Simulation summary

formula, space group, system, method, result
V3W5 intermetallic, Im-3m, -, BEEF-vdW, density of states within about 0.4 eV of the Fermi level 0.656 states/eV per atom
BaAuGa2 intermetallic, R-3m, "(11-20) facet, 6.6 Å film", r2SCAN, work function 3.17 eV
BaAs2Te2Se6, P-1, "(1 1 0) facet, 4.3 Å film", HSE06, mean distance to the nearest neighbour 2.529 Å; distance between the film's outermost nuclei 2.756 Å; shortest distance between two atoms 2.430 Å
Pt2Au intermetallic, I4/mmm, "(1 1 0) facet, 9.9 Å film", r2SCAN, work function 5.61 eV